TiIrZnAl (F-43m), -3% uniaxial strain along [111], other dimensions held by DFT (PBEsol) -> elastic strain energy 15.76 meV atom⁻¹, tension-positive uniaxial stress -11.96 GPa